First-principles data

Task: estimate the GGA-PBEsol result for LiRe2Al (space group P4mm).
Answer: volumetric mass density 12.25 g cm⁻³, ΔE vs. competing phases 128 meV/atom and DOS at E_F 0.35 per eV per atom